Calculated properties

Ti4IrCu in P4/mmm, (110) surface, 6.4 Å film; MGGAC; DOS near EF (about ±0.2 eV): 1.081 states/eV per atom
SnGe8Si3 in Pmm2, neutral Si vacancy (site 2 of 3), 24-atom cell; SCAN; theoretical HOMO-LUMO energy gap ΔEHL: 0.000 eV
Pt8Ti in I4/mmm, Ge atom occupying a Pt lattice site (next to 11 Pt and 1 Ti), 4.17% Ge doping; r2SCAN; DOS near EF (about ±0.4 eV): 0.688 states/eV per atom
Fe2BaB2O7 in R32; PBEsol (remark: not the ground state); largest single-site spin moment (m_max): 3.681 μ_B
Co3Se4 in C2/m; r2SCAN; polycrystalline longitudinal sound velocity: 4.221 km/s; S-wave velocity of the polycrystalline material: 2.554 km/s; Debye characteristic temperature from elastic data: 328.2 K
Sn3TiS8 in R-3m, neutral Ti self-interstitial, 24-atom supercell, referenced to the pure elements; optB88-vdW (remark: doubtful: it includes the strain energy of another functional's geometry); energy of formation: -3.63 eV
BeCs4P2(10-10) slab in R-3m, 8.6 Å thick layer; PBEsol; surface formation energy: 0.29 J m⁻²
CsCl-type RuHf(110) slab, 4.5 Å thick layer; PBEsol (remark: doubtful); E_vac − EF: 4.24 eV